First-principles data

GaInSe2 (space group Pm) / PBE+D3(BJ) / harmonic mean of the directional hole effective masses 0.153 m_0
Mo3WTe5Se3 (space group Pm) / LDA / harmonic mean of the directional hole effective masses 1.642 m_0
Cd2AlGa3Se8 (space group C2) / PBEsol / harmonic mean of the directional hole effective masses 0.292 m_0 / mixing enthalpy with respect to I-4 CdGa2Se4 and I-4 CdAl2Se4 0.212 meV per atom
FeTeS (space group Pmn21) / PBEsol (remark: doubtful: the gap is so narrow that the bands may be inverted) / harmonic mean of the directional hole effective masses 0.864 m_0
Ga8TeSe3S4, 2D form / r²SCAN / harmonic mean of the directional hole effective masses 0.287 m_0
KCsSe (space group F-43m) / PBEsol (remark: doubtful) / harmonic mean of the directional hole effective masses 2.077 m_0
BN (space group Fmm2), 2D form, 4-layer slab / rev-vdW-DF2 / harmonic mean of the directional hole effective masses 0.711 m_0
Cd2SeS (space group P-4m2) / WC / harmonic mean of the directional hole effective masses 0.199 m_0
SnPbBr4 (space group C2/m) / GLLB-SC (remark: doubtful) / harmonic mean of the directional hole effective masses 2.286 m_0
Tl2O (space group R-3m) / rVV10 / harmonic mean of the directional hole effective masses 0.152 m_0
3R-MoSe2 (space group R3m), sheet, 4 layers / LDA / harmonic mean of the directional hole effective masses 0.882 m_0
Al8InScY2N12 (space group Cm) / PBEsol / harmonic mean of the directional hole effective masses 1.509 m_0 / mixing enthalpy with respect to Cm YScAl4N6 and Cm YInAl4N6 -1.539 meV per atom
ReK2ICl5 (space group I4mm) / PBE (remark: doubtful) / harmonic mean of the directional hole effective masses 1.810 m_0 / maximum local spin moment 2.198 μ_B
Mo4S3Te5 (space group Pm) / rev-vdW-DF2 / harmonic mean of the directional hole effective masses 1.829 m_0
In5GaAl2P8 (space group Amm2) / PBE / harmonic mean of the directional hole effective masses 0.191 m_0 / mixing enthalpy with respect to Pmm2 Ga3AlP4 and Pmm2 In3AlP4 8.341 meV per atom
TiGeSi2O8 (space group C2) / PBEsol (remark: doubtful) / harmonic mean of the directional hole effective masses 2.451 m_0
Ga3Te2Se (space group C2/m) / LDA / harmonic mean of the directional hole effective masses 0.307 m_0
Rb12IClBr10 (space group C2/m) / PBEsol (remark: doubtful) / harmonic mean of the directional hole effective masses 1.197 m_0
MoCrW2O12 (space group Imm2) / r²SCAN (remark: doubtful) / harmonic mean of the directional hole effective masses 0.836 m_0
2H-MoTe2 (space group P63/mmc) / rev-vdW-DF2 (remark: doubtful: two programs disagree under rev-vdW-DF2) / harmonic mean of the directional hole effective masses 1.357 m_0
PtHfS2Se2 (space group Pm) / GLLB-SC / harmonic mean of the directional hole effective masses 1.012 m_0
SiGe5N8 (space group R-3m) / PBEsol / harmonic mean of the directional hole effective masses 0.756 m_0 / Voigt–Reuss–Hill shear modulus 179.4 GPa / Hill-averaged Young's modulus 432.4 GPa / highest Γ-point phonon frequency of the simulation cell 848.6 1/cm / mixing enthalpy with respect to Fd-3m Si3N4 and Fd-3m Ge3N4 -0.483 meV per atom / ν_H 0.205
GaAlB2N4 (space group P3m1) / PBE / harmonic mean of the directional hole effective masses 0.806 m_0 / Voigt–Reuss–Hill shear modulus 129.5 GPa / Hill-averaged Young's modulus 328.2 GPa / C11 385.7 GPa / C12 161.9 GPa
beta-GaS (space group P63/mmc), 2D form, 2-layer slab / revPBE+D3(BJ) (remark: doubtful) / harmonic mean of the directional hole effective masses 4.807 m_0
SnZnSSe (space group R3m) / rev-vdW-DF2 / harmonic mean of the directional hole effective masses 0.409 m_0 / Voigt–Reuss–Hill shear modulus 12.05 GPa / Hill-averaged Young's modulus 31.49 GPa / C11 76.54 GPa / C12 24.87 GPa
In2AlGa3N6 (space group P1) / PBEsol / harmonic mean of the directional hole effective masses 0.401 m_0 / Voigt–Reuss–Hill shear modulus 87.57 GPa / Hill-averaged Young's modulus 224.6 GPa / highest Γ-point phonon frequency of the simulation cell 678.5 1/cm / mixing enthalpy with respect to Cmc21 InAl2N3 and Cmc21 InGa2N3 1.483 meV per atom / ν_H 0.282
Bi2Sb4Se6Te3 (space group C2/m), sheet, 1 layer / PBEsol+D3(BJ) / harmonic mean of the directional hole effective masses 1.486 m_0
GeSiSO3 (space group P1) / PBE (remark: doubtful) / harmonic mean of the directional hole effective masses 3.628 m_0
Pb3Sn9O16 (space group C222) / PBEsol (remark: doubtful: the gap is so narrow that the bands may be inverted) / harmonic mean of the directional hole effective masses 0.860 m_0
Cd3CaC4O12 (space group P-1) / PBE (remark: doubtful) / harmonic mean of the directional hole effective masses 3.343 m_0
Li3PSe4 (space group I-42m) / RPBE+D3 / harmonic mean of the directional hole effective masses 1.077 m_0
GaInSSe (space group R3m) / LDA / harmonic mean of the directional hole effective masses 0.242 m_0